Simulation summary

* model structure 2 for the SiO<sub>2</sub>-on-Si(001) system, Si atom (bonded to 2 O at 1.59 to 1.61 Å, 1 Cl at 2.10 Å and 1 Si at 2.38 Å; bonded to the added Cl; 0.6 Å into the Si from the interface) at a regular Si-Si bond with added H and Cl (charge 0; 1.0 Å into the Si from the interface) in a stack: r2SCAN ΔSCF on HSE06 geometries (remark: atoms' shifts narrowly missed their lab check; one small model of the interface; the frozen core made Si's shifts 12% too large in test molecules) Si 2p chemical shift relative to the same atom in the absence of the defect 1.01 eV
* diamond cubic Si in Fd-3m, Tc on Si's site, charge -1, atom: Si with 1 Tc at 2.33 Å and 3 Si at 2.36 Å, 2.3 Å from the defect: r2SCAN ΔSCF (remark: such values missed their lab check; one k-point can split like atoms by about 0.3 eV; the frozen core may make Si's shifts 10 to 20% too large) Si 2p XPS chemical shift relative to the defect-free host -0.85 eV, Si 2p initial-state CLS vs. defect-free bulk -0.82 eV, screening contribution to the Si 2p binding-energy shift with respect to the pristine crystal -0.03 eV
* nitrided SiO2 on 4H-SiC(11-20), mean line of the regular Si atoms inside the amorphous SiO2 in a stack: PBEsol ΔSCF on HSE06 geometries (remark: one small model of the interface; the frozen core made Si's shifts 12% too large in test molecules; includes this model's interface dipole) Si 2p XPS peak shift toward higher binding energy from the average position inside the 4H-SiC 2.62 eV
* La-doped HfO2/SiO2 on Si(001), Si atom (bonded to 1 H at 1.48 Å, 1 O at 1.65 Å and 2 Si at 2.34 Å; 0.5 Å into the Si from the Si/SiO2 interface at the channel's upper face) in a stack: r2SCAN ΔSCF on HSE06 geometries (remark: atoms' shifts narrowly missed their lab check; one small model of the interface; the frozen core made Si's shifts 12% too large in test molecules) Si 2p binding energy shift relative to the average inside the Si layer 1.16 eV